Computed values

[DFT (r2SCAN)] BiAuOS (C2/m): bulk modulus K = 52 GPa